Computed values

## ScTi2GaC (P4/mmm, no. 123)
DFT (r2SCAN) results
Sc 3d partial density of states at the Fermi level per eV per Sc atom: 0.46
Ti 3d partial density of states at the Fermi level per eV per Ti atom: 1.09
Ga 4s partial density of states at the Fermi level per eV per Ga atom: 0.002
Ga 4p partial density of states at the Fermi level per eV per Ga atom: 0.014
C 2p partial density of states at the Fermi level per eV per C atom: 0.045

## SrRu2O8 (C2/c, no. 15)
DFT (r2SCAN) results
Sr 4d partial density of states at the Fermi level per eV per Sr atom: 0.077
Ru 4d partial density of states at the Fermi level per eV per Ru atom: 1.07
O 2p partial density of states at the Fermi level per eV per O atom: 0.43

## Sr2Pd3Ga2 (C2/m)
DFT (r2SCAN) results
Sr 4d partial density of states at the Fermi level per eV per Sr atom: 0.37
Pd 4d partial density of states at the Fermi level per eV per Pd atom: 0.18
Ga 4s partial density of states at the Fermi level per eV per Ga atom: 0.056
Ga 4p partial density of states at the Fermi level per eV per Ga atom: 0.64

## YFe (Pnma, no. 62)
DFT (r2SCAN) results
Y 4d partial density of states at the Fermi level per eV per Y atom: 0.57
Fe 3d partial density of states at the Fermi level per eV per Fe atom: 0.73

## Sc13Mg3 (Amm2, no. 38)
DFT (r2SCAN) results
Sc 3d partial density of states at the Fermi level per eV per Sc atom: 1.01

## Tl2BiSbSe4 (Imma, no. 74)
r²SCAN+rVV10 results
Se 4p partial density of states at the Fermi level per eV per Se atom: 0.004

## Sr2Ga3Al4Ge (P-4m2, no. 115)
DFT (r2SCAN) results
Sr 4d partial density of states at the Fermi level per eV per Sr atom: 0.14
Ga 4s partial density of states at the Fermi level per eV per Ga atom: 0.035
Ga 4p partial density of states at the Fermi level per eV per Ga atom: 0.21
Al 3p partial density of states at the Fermi level per eV per Al atom: 0.12
Ge 4s partial density of states at the Fermi level per eV per Ge atom: 0.073
Ge 4p partial density of states at the Fermi level per eV per Ge atom: 0.20

## Ba2AgAl3Sn4 (P-4m2)
DFT (r2SCAN) results
Ba 5d partial density of states at the Fermi level per eV per Ba atom: 0.22
Ag 4d partial density of states at the Fermi level per eV per Ag atom: 0.037
Al 3p partial density of states at the Fermi level per eV per Al atom: 0.19
Sn 5s partial density of states at the Fermi level per eV per Sn atom: 0.053
Sn 5p partial density of states at the Fermi level per eV per Sn atom: 0.31

## La2Pd4Al3Si (P-4m2)
DFT (r2SCAN) results
La 5d partial density of states at the Fermi level per eV per La atom: 0.96
La 4f partial density of states at the Fermi level per eV per La atom: 0.090
Pd 4d partial density of states at the Fermi level per eV per Pd atom: 0.22
Al 3p partial density of states at the Fermi level per eV per Al atom: 0.76
Si 3p partial density of states at the Fermi level per eV per Si atom: 0.36

## Fe4IrGa (P4/mmm, no. 123)
DFT (r2SCAN) results
Fe 3d partial density of states at the Fermi level per eV per Fe atom: 0.47
Ir 5d partial density of states at the Fermi level per eV per Ir atom: 0.39
Ga 4s partial density of states at the Fermi level per eV per Ga atom: 0.037
Ga 4p partial density of states at the Fermi level per eV per Ga atom: 0.18

## Pd2Pt2Cu3 (C2/m, no. 12)
DFT (r2SCAN) results
Pd 4d partial density of states at the Fermi level per eV per Pd atom: 0.98
Pt 5d partial density of states at the Fermi level per eV per Pt atom: 1.08
Cu 3d partial density of states at the Fermi level per eV per Cu atom: 0.34

## CaY5In6 (Immm, no. 71)
DFT (r2SCAN) results
Ca 3d partial density of states at the Fermi level per eV per Ca atom: 0.25
Y 4d partial density of states at the Fermi level per eV per Y atom: 0.70
In 5s partial density of states at the Fermi level per eV per In atom: 0.046
In 5p partial density of states at the Fermi level per eV per In atom: 0.21

## Pd2Pt9In (P4/mmm, no. 123)
DFT (r2SCAN) results
Pd 4d partial density of states at the Fermi level per eV per Pd atom: 1.62
Pt 5d partial density of states at the Fermi level per eV per Pt atom: 1.35
In 5s partial density of states at the Fermi level per eV per In atom: 0.082
In 5p partial density of states at the Fermi level per eV per In atom: 0.10

## NiRhSe4 (P2/m)
r²SCAN+rVV10 results
Ni 3d partial density of states at the Fermi level per eV per Ni atom: 0.20
Rh 4d partial density of states at the Fermi level per eV per Rh atom: 0.31
Se 4p partial density of states at the Fermi level per eV per Se atom: 0.32

## Y4Co2In5 (P2/m, no. 10)
DFT (r2SCAN) results
Y 4d partial density of states at the Fermi level per eV per Y atom: 0.56
Co 3d partial density of states at the Fermi level per eV per Co atom: 0.51
In 5s partial density of states at the Fermi level per eV per In atom: 0.034
In 5p partial density of states at the Fermi level per eV per In atom: 0.37

## La2Ni5Si4 (Fmmm)
DFT (r2SCAN) results
La 5d partial density of states at the Fermi level per eV per La atom: 0.91
La 4f partial density of states at the Fermi level per eV per La atom: 0.072
Ni 3d partial density of states at the Fermi level per eV per Ni atom: 0.61
Si 3p partial density of states at the Fermi level per eV per Si atom: 0.46

## Ti4Ge2CN (P-3m1, no. 164)
DFT (r2SCAN) results
Ti 3d partial density of states at the Fermi level per eV per Ti atom: 0.65
Ge 4s partial density of states at the Fermi level per eV per Ge atom: 0.015
Ge 4p partial density of states at the Fermi level per eV per Ge atom: 0.20
C 2p partial density of states at the Fermi level per eV per C atom: 0.036
N 2p partial density of states at the Fermi level per eV per N atom: 0.054

## Mg4Rh3Zn (I4/mmm, no. 139)
DFT (r2SCAN) results
Rh 4d partial density of states at the Fermi level per eV per Rh atom: 0.27
Zn 3d partial density of states at the Fermi level per eV per Zn atom: 0.004

## V3Ru5 (Cmmm, no. 65)
DFT (r2SCAN) results
V 3d partial density of states at the Fermi level per eV per V atom: 0.52
Ru 4d partial density of states at the Fermi level per eV per Ru atom: 0.58

## Y2NiGa3 (P3m1, no. 156)
DFT (r2SCAN) results
Y 4d partial density of states at the Fermi level per eV per Y atom: 0.43
Ni 3d partial density of states at the Fermi level per eV per Ni atom: 0.47
Ga 4s partial density of states at the Fermi level per eV per Ga atom: 0.014
Ga 4p partial density of states at the Fermi level per eV per Ga atom: 0.24

## ScMgZr4 (P2_1/m, no. 11)
DFT (r2SCAN) results
Sc 3d partial density of states at the Fermi level per eV per Sc atom: 0.93
Zr 4d partial density of states at the Fermi level per eV per Zr atom: 1.35

## InRh3Te5 (P2/m, no. 10)
DFT (r2SCAN) results
In 5s partial density of states at the Fermi level per eV per In atom: 0.034
In 5p partial density of states at the Fermi level per eV per In atom: 0.19
Rh 4d partial density of states at the Fermi level per eV per Rh atom: 0.50
Te 5s partial density of states at the Fermi level per eV per Te atom: 0.059
Te 5p partial density of states at the Fermi level per eV per Te atom: 0.28

## CuFe3Cr8S16 (P-4m2, no. 115)
DFT (r2SCAN) results
Cu 3d partial density of states at the Fermi level per eV per Cu atom: 0.074
Fe 3d partial density of states at the Fermi level per eV per Fe atom: 1.93
Cr 3d partial density of states at the Fermi level per eV per Cr atom: 0.13
S 3p partial density of states at the Fermi level per eV per S atom: 0.063

## Fe3Ir (P4/mmm)
DFT (r2SCAN) results
Fe 3d partial density of states at the Fermi level per eV per Fe atom: 0.30
Ir 5d partial density of states at the Fermi level per eV per Ir atom: 0.29

## NaTcH2Cl8 (C2/m, no. 12)
r²SCAN+rVV10 results
Tc 4d partial density of states at the Fermi level per eV per Tc atom: 1.62
H 1s partial density of states at the Fermi level per eV per H atom: 0.003
Cl 3p partial density of states at the Fermi level per eV per Cl atom: 0.26

## Mg3Pd2Pt (P-3m1, no. 164)
DFT (r2SCAN) results
Pd 4d partial density of states at the Fermi level per eV per Pd atom: 0.20
Pt 5d partial density of states at the Fermi level per eV per Pt atom: 0.22

## NaCuCrTe3 (P2_1/m, no. 11)
r²SCAN+rVV10 results
Cu 3d partial density of states at the Fermi level per eV per Cu atom: 0.23
Cr 3d partial density of states at the Fermi level per eV per Cr atom: 0.19
Te 5s partial density of states at the Fermi level per eV per Te atom: 0.006
Te 5p partial density of states at the Fermi level per eV per Te atom: 0.40

## SrTiTaIr2 (I-4m2, no. 119)
DFT (r2SCAN) results
Sr 4d partial density of states at the Fermi level per eV per Sr atom: 0.46
Ti 3d partial density of states at the Fermi level per eV per Ti atom: 1.07
Ta 5d partial density of states at the Fermi level per eV per Ta atom: 0.95
Ir 5d partial density of states at the Fermi level per eV per Ir atom: 0.22

## HfFe4Zn8 (I4/mmm, no. 139)
DFT (r2SCAN) results
Hf 5d partial density of states at the Fermi level per eV per Hf atom: 1.05
Fe 3d partial density of states at the Fermi level per eV per Fe atom: 1.08
Zn 3d partial density of states at the Fermi level per eV per Zn atom: 0.018

## Sr2AgIn7 (P-4m2, no. 115)
DFT (r2SCAN) results
Sr 4d partial density of states at the Fermi level per eV per Sr atom: 0.25
Ag 4d partial density of states at the Fermi level per eV per Ag atom: 0.044
In 5s partial density of states at the Fermi level per eV per In atom: 0.041
In 5p partial density of states at the Fermi level per eV per In atom: 0.22

## HfTiRu (Imma, no. 74)
DFT (r2SCAN) results
Hf 5d partial density of states at the Fermi level per eV per Hf atom: 0.70
Ti 3d partial density of states at the Fermi level per eV per Ti atom: 0.82
Ru 4d partial density of states at the Fermi level per eV per Ru atom: 0.80

## La6Ni2Cu (Immm)
DFT (r2SCAN) results
La 5d partial density of states at the Fermi level per eV per La atom: 0.94
La 4f partial density of states at the Fermi level per eV per La atom: 0.10
Ni 3d partial density of states at the Fermi level per eV per Ni atom: 0.26
Cu 3d partial density of states at the Fermi level per eV per Cu atom: 0.085